Sn3TiS2Se6 (Cm), atomically thin sheet, 1 layer by PET-OMat-S (machine-learned potential) (remark: doubtful: it includes the strain energy of another functional's geometry) -> formation energy -0.52 eV per atom
Al2Ga3BAs6 (P3m1), neutral boron-on-gallium antisite (site 1 of 3), 48-atom cell, from the pure elements by r²SCAN -> formation energy 1.61 eV
Co2B (I4/mcm), P substituting for B, 1 in 8 by SOGGA11 -> density of states within about 0.4 eV of the Fermi level 1.148 states/eV per atom, spin polarisation near the Fermi level -44.99 %, net spin moment of the cell 13.29 μB, largest spin moment on one atom 0.944 μB
AlZr6O (R-3) by HSE -> computed band gap 0.00 eV
InNaFr2Br6 (Fm-3m), neutral indium interstitial, 30-atom cell by r²SCAN -> largest shift of a host atom 0.578 Å
Te4O4SeS3 (Cm) by r2SCAN+D3(BJ) -> formation energy -0.54 eV per atom
NiCo2Fe5 (R3m), aluminum-for-iron substitution (site 2 of 5), 1 in 20 by r2SCAN+rVV10 (remark: doubtful: it includes the strain energy of another functional's geometry) -> substitution energy -0.80 eV
RhPt3Pd3 (R-3) by r²SCAN -> lattice constant a 7.308 Å, lattice constant c 13.51 Å, density 16.06 g/cm³, mean distance to the nearest neighbour 2.725 Å, shortest distance between two atoms 2.720 Å
CrNi5 (P4/mmm), (101) surface, 9.5 Å film by HSE -> density of states within about 0.2 eV of the Fermi level 0.350 states/eV per atom, largest spin moment on one atom 3.391 μB
PbAuNaSe2 (P-1) by r²SCAN -> lattice constant a 4.897 Å, lattice constant b 7.325 Å, lattice constant c 7.862 Å
YFBr2, neutral F vacancy in a sheet, 36-atom cell by r²SCAN -> electron affinity 3.52 eV
Cu2Sb2S5, Cd substituting for Sb in a sheet, 1 in 8 by GGA-PBEsol (remark: doubtful) -> work function 5.83 eV
Nb7Pt (R-3m), Pd substituting for Pt, 1 in 4 by HISS -> density of states within about 0.4 eV of the Fermi level 0.586 states/eV per atom
Sr2ZnPBi (P21/m), (010) surface, 8.9 Å film by N12 -> electron affinity 2.92 eV
Ca4Au5In (P4/mmm) by HISS -> density of states within about 0.2 eV of the Fermi level 0.454 states/eV per atom
CoSeS (P213), phosphorus-for-sulfur substitution, 1 in 8 by GAM -> density of states within about 0.4 eV of the Fermi level 0.731 states/eV per atom
MoLa2O6 (P21/c), chromium-for-molybdenum substitution, 1 in 4 by HSE -> computed gap between filled and empty levels 2.369 eV
SnIrCa (P31m), gallium-for-tin substitution, 1 in 9 by GGA-PBEsol -> density of states within about 0.4 eV of the Fermi level 0.493 states/eV per atom
NiLaGe3 (I4mm), antimony-for-germanium substitution (5-fold site), 1 in 15 by r²SCAN -> lattice constant a 4.449 Å, lattice constant c 9.716 Å, mean distance from the doped site to its nearest neighbour 2.476 Å, change in volume per atom 2.300 %
Ga2NP(010) (Cm), 5.3 Å film by GGA-PBEsol -> computed band gap 1.01 eV
Si6C5Ge (Pm), P substituting for C (site 5 of 5), 5% P by HSE -> density of states within about 0.4 eV of the Fermi level 0.094 states/eV per atom
ZrS2 (zirconium disulfide), vanadium-for-zirconium substitution in a sheet, 11.1% V by HLE16 -> net spin moment of the cell 1 μB, largest spin moment on one atom 1.788 μB
Sn2GeSi11 (Cm), neutral vacancy on the silicon sublattice (site 11 of 11), 42-atom cell by PBEsol0 (remark: doubtful: a hybrid seldom loses a moment, so this one has probably kept a false state from its start) -> computed gap between filled and empty levels 0.000 eV, net spin moment of the cell 0.000 μB, largest spin moment on one atom 0.034 μB
Ag2Au6Ge(110) (Cmmm), 13.8 Å film by r²SCAN -> density of states within about 0.2 eV of the Fermi level 0.345 states/eV per atom